Simulation summary

Pd<sub>5</sub>Te (palladium telluride) (space group C2/m)
functional: DFT (PBEsol)
E<sub>form</sub>: -0.20 eV/atom

ZrSnS<sub>2</sub>Se<sub>2</sub> (space group C2/m)
functional: r²SCAN+rVV10
remark: doubtful: it includes the strain energy of another functional's geometry
E<sub>form</sub>: -1.07 eV/atom

TaMoSe<sub>3</sub>Te (space group Cm)
functional: MACE-MPA-0 (machine-learned potential)
remark: doubtful: it includes the strain energy of another functional's geometry
E<sub>form</sub>: -0.64 eV/atom

ThTlAuSeS<sub>2</sub> (space group Cmcm)
functional: TM
remark: doubtful: it includes the strain energy of another functional's geometry
E<sub>form</sub>: -1.10 eV/atom

Sc-Pt-Zn compound ScPt<sub>5</sub>Zn<sub>4</sub> (space group P4/mmm)
functional: PET-OMAD-S (machine-learned potential)
E<sub>form</sub>: -0.69 eV/atom

CaY<sub>2</sub>InN (calcium yttrium indium nitride) (space group P4/mmm)
functional: AM05
remark: doubtful: it includes the strain energy of another functional's geometry
E<sub>form</sub>: -1.07 eV/atom

Co-Al compound CoAl (space group P3m1)
functional: HSE06 hybrid DFT
remark: doubtful: it includes the strain energy of another functional's geometry
E<sub>form</sub>: -0.19 eV/atom
experiment: CoAl (CsCl type, Pm-3m): formation enthalpy = -26.4 kcal/mol

K<sub>2</sub>Li<sub>2</sub>RhO<sub>4</sub> (potassium lithium rhodium oxide) (space group C2/m)
functional: optB86b-vdW
remark: doubtful: it includes the strain energy of another functional's geometry
E<sub>form</sub>: -1.58 eV/atom

Rh-Cu compound Rh<sub>3</sub>Cu<sub>4</sub> (space group I4/mmm)
functional: SG4
remark: doubtful: it includes the strain energy of another functional's geometry
E<sub>form</sub>: 0.06 eV/atom

Mg<sub>3</sub>PtAl<sub>3</sub>Ge<sub>2</sub> (magnesium platinum aluminum germanide) (space group P-62m)
functional: HSE06 hybrid DFT
remark: doubtful: it includes the strain energy of another functional's geometry
E<sub>form</sub>: -0.52 eV/atom

SrAs<sub>2</sub>S<sub>4</sub> (space group P1)
functional: DFT (PBEsol)
E<sub>form</sub>: -0.70 eV/atom

Co-Pt-Ni compound Co<sub>2</sub>Pt<sub>5</sub>Ni<sub>3</sub> (space group C2/m)
functional: DFT (PBEsol)
E<sub>form</sub>: -0.09 eV/atom

GaAl<sub>3</sub>P<sub>3</sub>Bi (space group R3m)
functional: r2SCAN meta-GGA
E<sub>form</sub>: -0.42 eV/atom

Nb-Au-Al compound NbAuAl (space group P-6m2)
functional: MS-B86bl
remark: doubtful: it includes the strain energy of another functional's geometry
E<sub>form</sub>: -0.35 eV/atom

Y3Sn7 (space group Cmmm)
functional: DFT (PBEsol)
E<sub>form</sub>: -0.65 eV/atom

Ta-Rh-Co-Zn compound TaRhCoZn (space group F-43m)
functional: optPBE-vdW
remark: doubtful: it includes the strain energy of another functional's geometry
E<sub>form</sub>: -0.33 eV/atom

Cu<sub>3</sub>AlTe<sub>4</sub> (copper aluminum telluride) (space group I-42m)
functional: PET-OMat-S (machine-learned potential)
E<sub>form</sub>: -0.20 eV/atom

Sc2Ni3Ge (space group P63/mmc)
functional: DFT (PBEsol)
E<sub>form</sub>: -0.70 eV/atom

Nb-Ru compound NbRu<sub>3</sub> (space group I4/mmm)
functional: optB88-vdW
remark: doubtful: it includes the strain energy of another functional's geometry
E<sub>form</sub>: -0.07 eV/atom

HfZr3Ir4Ni4 (space group Cm)
functional: r²SCAN-L
remark: doubtful: it includes the strain energy of another functional's geometry
E<sub>form</sub>: -0.67 eV/atom

Y<sub>2</sub>Sc<sub>2</sub>Sb<sub>3</sub>Te (space group Cmmm)
functional: r2SCAN meta-GGA
E<sub>form</sub>: -1.31 eV/atom

Sr-Mg-In compound Sr<sub>4</sub>MgIn<sub>3</sub> (space group R-3m)
functional: mBEEF
remark: doubtful: it includes the strain energy of another functional's geometry
E<sub>form</sub>: -0.40 eV/atom

Cr<sub>3</sub>C<sub>2</sub> (chromium carbide) (space group Cmcm)
functional: PET-OMat-S (machine-learned potential)
E<sub>form</sub>: -0.14 eV/atom
experiment: Cr3C2 (orthorhombic, Pnma): formation enthalpy = -87.8 kJ/mol (298 K)

HfMoSi (hafnium molybdenum silicide) (space group P-62m)
functional: PET-OMAD-S (machine-learned potential)
E<sub>form</sub>: -0.72 eV/atom